Within r2SCAN, ordered CaGe₀.₅Si₀.₅N₂ (space group I4̄2m) is found to have an E_form of -0.77 eV atom⁻¹.
Within r2SCAN+D4, cadmium telluromolybdate (space group P4̄2₁m) is found to have an E_form of -1.68 eV atom⁻¹.
LaI2Br (space group Cmcm) was studied in HSE06+D3, where its computed energy gap equals 3.02 eV.
Ag₂CdSiS₄ (space group I4̄2m) was studied in r2SCAN, where its K_0 equals 64 GPa.
Tl2CeCu2Se4 (space group C2/m) was studied in r2SCAN, where its calculated density equals 7.20 g/cm^3, its decomposition energy (negative if stable) equals -8 meV/atom and its E_coh equals 3.80 eV atom⁻¹.
Cd₅OS₄ (space group I4̄m2) was studied in r2SCAN, where its net spin moment equals 0.00 Bohr magnetons per atom.
Within r2SCAN with the gap of HSE06, with independent particles, GaAl3N4 (space group Pm) is found to have an Im(ñ) of the film at 193 nm of 0.22 and a n (film, λ = 193 nm) of 2.57.
GaTa₃O₉ (space group Pmc2₁) was studied in HSE06, with a core hole and no reference, where its average O 1s binding energy (HSE06, core hole) equals 526.81 eV.
Within optB86b-vdW, alpha-gold monoselenide is found to have a net spin moment of 0.00 Bohr magnetons per atom.
Rh₄Zn₃Ge (space group P4/mmm) was studied in r2SCAN, harmonic, where its highest lattice vibrational frequency from the r2SCAN meta-GGA equals 263 cm⁻¹, its lowest cell-doubling phonon frequency (r2SCAN, negative if imaginary) equals 77 cm⁻¹, its ω_upper/ω_lower of the lowest phonon gap (r2SCAN, 1 if none) equals 1, its RMS displacement of Zn along one axis at 0 K (r2SCAN) equals 0.0392 Å, its zinc phonon band centre ω_av (r2SCAN) equals 187 cm⁻¹ and its zinc mean force constant ⟨F⟩ calculated with r2SCAN equals 144 N/m.
NaSrAs (space group P6̄2m) was studied in HSE06, where its computed minimum vertical gap between the valence and conduction bands equals 1.54 eV, its calculated density equals 3.79 g/cm^3 and its decomposition energy (negative if stable) equals -71 meV/atom.
Within Boltzmann equation in the hybrid HSE06, yttrium indate (space group R3̄) is found to have an off-diagonal fraction κ_OD/κ_L at 300 K from phonon Boltzmann transport at the HSE06 level of 3.31 %, a max/min LTC anisotropy at 300 K (DFT-HSE06 + BTE) of 1.07, a smallest principal value of the lattice thermal conductivity tensor at 300 K (HSE06) of 10.3 W/mK, a mode-averaged relative phonon linewidth ⟨Γ/ω⟩ (HSE06 + BTE, 300 K) of 2.13 % and a HSE06-BTE ⟨κ_l⟩ at 300 K of 10.82 W/mK.
Within perturbation theory (r2SCAN), zinc-blende cadmium monosulfide (space group F4̄3m) (temperature: 300, bands: hse06, carriers: holes, doping: 19) is found to have a high-frequency dielectric constant ε_∞ used in the AMSET calculation of 5.5.
ZnAlPSe (space group Pmm2) was studied in r2SCAN, where its shear modulus μ equals 39 GPa and its Young's modulus E equals 100 GPa.
Te2O5 (space group P21) was studied in r2SCAN, where its K_0 equals 52 GPa.
ordered In₀.₇₅Ga₀.₂₅Sb (space group P4̄3m) was studied in G0W0 from r2SCAN, where its onset energy of fast electron-initiated impact ionization (G0W0) equals 4.82 eV, its computed G0W0 quasiparticle gap used in the ionisation rate calculation equals 0.32 eV, its G0W0 onset energy for rapid impact ionization by hot holes equals 3.6 eV and its G0W0 electron lifetime at 15 eV above the CBM equals 0.48 fs.
LiCaP (space group Pnma) was studied in HSE06, where its E_form equals -1.14 eV atom⁻¹.
TiV₆Mo₃ (space group P2₁/m) was studied in r2SCAN, where its volume per atom equals 14.3 Å3/atom.
Within HSE06, Gd3WO6(BO3) (space group P63) is found to have a computed energy gap of 4.82 eV.
Ca₃In₂O₆ (space group Pmc2₁) was studied in r2SCAN, where its K_0 equals 125 GPa.
GaSn₂Bi (space group R3m) was studied in r2SCAN+rVV10, where its volume per atom equals 33.4 Å3/atom.
CuSn₂As₃ (space group Cc) (gap: HSE06, wavelength: 248, period: 100, width: 30, height: 150) was studied in PBEsol, with independent particles, where its n (film, λ = 248 nm) equals 1.66 and its Im(ñ) of the film at 248 nm equals 2.76.
The (001) face of HfNi₂Si₃ (space group I4/mmm) (no spin) was studied in r2SCAN, where its work function Φ equals 4.47 eV.
Within DD-r2SCANH with spin-orbit coupling, Rb₃MgH₅ (space group I4/mcm) is found to have a computed energy gap of 5.75 eV.
The (001) face of La₄ThSb₅ (space group I4/m) was studied in r2SCAN, where its work function Φ equals 3.45 eV.
Within r2SCAN, from the Fermi surface, Hf5Ge3 (space group I4/mcm) is found to have a directionally averaged Drude plasma energy of 2.38 eV.
GaAl4Sb5 (space group Imm2) was studied in DD-r2SCANH with spin-orbit coupling, where its difference between the lowest direct and fundamental band gaps (E_dir − E_g) in DD-r2SCANH equals 0.29 eV.
ZrCoSi (space group Pnma) was studied in r2SCAN, where its energy width of the hyperbolic regime equals 0.00 eV, its chroma equals 3, its CIE 1976 lightness (L*) equals 76, its a* (redness/greenness) equals -1, its b* (yellowness/blueness) equals 3 and its smallest principal value of ħω_p equals 1.80 eV.
Within HSE06, Ba2NdSbO6 (space group R-3) is found to have an E_form of -2.66 eV atom⁻¹.
Within r2SCAN, on the structure from r2SCANh, BeSnAsP (space group Cc) is found to have a high-frequency dielectric constant calculated with r2SCAN of 10.54.
Within BSE on r2SCAN, ordered Ga₀.₅Al₀.₅N (space group P3m1) is found to have a N K-edge linear dichroism of 1.76 Mb and a redshift of the first nitrogen K-edge peak from the conduction band onset by the Bethe-Salpeter equation of -1.3 eV.
spinel magnesium cobaltite was studied in Boltzmann equation in r2SCAN, where its relative coherence contribution to the lattice thermal conductivity at 300 K (BTE, r2SCAN) equals 1.68 %, its ratio of maximum to minimum directional lattice thermal conductivity at 300 K from the Boltzmann transport equation with the r2SCAN functional equals 1.00, its lowest directional κ_L at 300 K (r2SCAN, phonon BTE) equals 63.96 W/mK, its r2SCAN Boltzmann-equation mean phonon linewidth relative to frequency at 300 K equals 0.39 % and its avg. lattice thermal conductivity (LTC) at 300 K with the r2SCAN meta-GGA equals 63.96 W/mK.